According to HSE, N on the B site complexed with the H interstitial (N_{B}–H_{i}) in hexagonal boron nitride (charge -2, S = 1/2, close to C1 site symmetry, experimental lattice parameters) has a total boron spin population of 0.05 electrons, a total hydrogen spin population of 0.02 electrons and a total nitrogen spin population of 0.94 electrons.

At the HSE level, W on In's site next to a vacancy of Zn in InGaZnO4 (space group P2/m) (with its cations ordered, on the In site with 6 O neighbours at a mean 2.19 Å, net spin 0 μB at charge +1 and 1 μB at charge 0) (remark: such energies were too low in their lab check) shows a vertical excitation energy from the defect level to the CBM, initial charge state 0 of 1.14 eV and a vertical optical emission energy, defect to valence band, charge 0 before capture of 1.88 eV.

According to r²SCAN+rVV10//rev-vdW-DF2, AlH3(N(CH3)3) adsorbed on Al-terminated γ-TiAl(110) precovered with 3.7 CH3CH(CH3)O per nm² (1.37 nm² surface supercell) (remark: the same calculation in rev-vdW-DF2 missed its lab check on clean surfaces; the layer rearranges into a higher form than its reference, and a lower one may exist; it may split as it lands; the search may have missed a lower arrangement of the layer; the slab's lower magnetic state isn't used) has an adsorption energy (negative values indicate binding) of -0.95 eV and a ΔE_ads relative to the clean surface (positive = weaker adsorption) of 1.21 eV.

According to r²SCAN, gallium impurity atoms dissolved in niobium(III) nitride (NbN) (space group P-6m2) (chemical potentials bounded by the elemental phases or spontaneous vacancy formation, competing compounds not considered) (remark: this method missed its lab check) has an activation energy for Nb-vacancy-mediated diffusion at equilibrium under Nb-rich conditions, referenced to the most stable site of 5.78 eV, a Nb-rich equilibrium activation enthalpy of diffusion via V_N, with its most stable site as the zero of energy of 5.84 eV, a N-rich equilibrium activation enthalpy of diffusion via V_Nb, with its most stable site as the zero of energy of 3.12 eV and an activation energy for N-vacancy-mediated diffusion at equilibrium under N-rich conditions, referenced to the most stable site of 13.82 eV.